Simulation summary

Ti$_3$TeSe (Cmcm) by DFT (LDA) (remark: doubtful: it includes the strain energy of another functional's geometry) => E$_{mix}$ (ref. Ti$_3$Te$_2$ and Ti$_3$Se$_2$, both I4/mmm) 8.157 meV/atom